* SbAsS2I2 in No. 11, periodic 4/4 multilayer: rev-vdW-DF2 CBM effective mass 0.29 m0
* Cd2Zn2TeSe2S in No. 160, periodic 1/1 multilayer: SevenNet-l3i5+D3(BJ) (machine-learned potential) shear modulus (VRH average) 14.36 GPa, VRH-averaged elastic modulus E 39.45 GPa, elastic stiffness coefficient c11 73.65 GPa, elastic stiffness coefficient c12 41.85 GPa, elastic stiffness coefficient c13 37.23 GPa, elastic stiffness coefficient c33 89.76 GPa
* InSbSe2Te, atomically thin sheet: PBE+D4+SOC (remark: doubtful: it includes the strain energy of another functional's geometry) ΔHf -0.26 eV/atom
* MoB4 in No. 71: PBE (remark: doubtful: it includes the strain energy of another functional's geometry) ΔHf -0.18 eV/atom